Simulation summary

r2SCAN+rVV10 predicts that the Pd₂SeI₂ (110) surface (#141) has an ionization energy of 5.98 eV.
r²SCAN predicts that the Y₂CSe (10-14) surface (#166) has an ionization energy of 3.78 eV.